DFT results

We ran SevenNet-l3i5 (machine-learned potential) on the Ti-Fe-Pd compound TiFePd2 [I4/mmm] and found that its volume per atom is 14.3 Å^3/atom.